r2SCAN predicts that SrPtGa₃ in I4mm, No. 107 has an enthalpy of formation of -0.74 eV atom⁻¹. r2SCAN+U predicts that CuCoF₇ in Imma, No. 74 has an electron effective mass m* of 2.60 mₑ. r2SCAN predicts that Y₃ZrPt₁₂ in P4/mmm, No. 123 has an Im ε_inter at ħω = 0.5 eV of 18, an Im ε_inter at ħω = 0.75 eV of 16, an Im ε_inter at ħω = 1 eV of 11, an Im ε_inter at ħω = 1.25 eV of 20, an Im ε_inter at ħω = 1.5 eV of 17 and an Im ε_inter at ħω = 2 eV of 31. r2SCAN gives HfCoB₄ in Cmmm, No. 65 a modulus of elasticity in shear of 179 GPa, a tensile modulus of 436 GPa, a Poisson coefficient of 0.22, a ρ of 9.06 g/cc, a bulk modulus (K) of 251 GPa and a universal anisotropy index A^U of 0.32. r2SCAN+rVV10 predicts that C4H4CdN4O6 in P21/c has a calculated volume deformation potential of the minimum direct band gap of -0.34 eV and a bulk modulus (K) of 23.3 GPa. r2SCAN predicts that LaAuIn3 in I4mm has a N(E_F) of 0.28 per eV per atom. r2SCAN gives Ca2Pd12P7 in P-3 a NN Pd–P separation of 2.35 Å and a NN Ca–P separation of 3.05 Å. r2SCAN gives La₃Y₇ in C2/m, No. 12 a N_5d(E_F) of La in states/(eV·La atom) of 0.90, a N_4f(E_F) of La in states/(eV·La atom) of 0.12 and a N_4d(E_F) of Y in states/(eV·Y atom) of 1.00. r2SCAN predicts that Sr₂LaNbN₄ in Pmn2₁, No. 31 has a V/N of 19.5 A^3/atom. r2SCAN with spin–orbit coupling gives KInTe₂ in I4/mcm, No. 140 an energy separation of the spin-split valence bands of 0.00 meV, a valence-band linear Rashba/Dresselhaus spin-splitting coefficient of 0.00 eV Å, a magnitude of the conduction-band spin splitting of 0.00 meV and a k-linear conduction-band spin-splitting coefficient of 0.00 eV Å. r2SCAN gives Pd12P5 in I4/m a real part of the relative permittivity at 633 nm of -0.29 and an Im(ε) at 633 nm of 19. r2SCAN+rVV10 predicts that Rb₃YAc₂Se₆ in C2/m, No. 12 has an avg. Bader vol. (Rb) of 29.3 Å3, an avg. Bader vol. (Y) of 15.9 Å3, an avg. Bader vol. (Ac) of 26.0 Å3 and an avg. Bader vol. (Se) of 42.0 Å3. r2SCAN+rVV10 gives MgSb₂Se₄ in C2/m, No. 12 a V/N of 25.9 A^3/atom. r2SCAN gives Ca₆Ga₅Al in Cmmm, No. 65 a bulk modulus B of 42 GPa. r2SCAN+rVV10 gives K₂Sc₂Sb₂O in I4/mmm, No. 139 an Im ε_inter at ħω = 3 eV of 7.2 and an Im ε_inter at ħω = 5 eV of 3.9. r2SCAN predicts that Ti₆PdC₄ in Cmcm, No. 63 has a NN Ti–C separation of 2.07 Å and a NN Ti–Pd separation of 2.50 Å.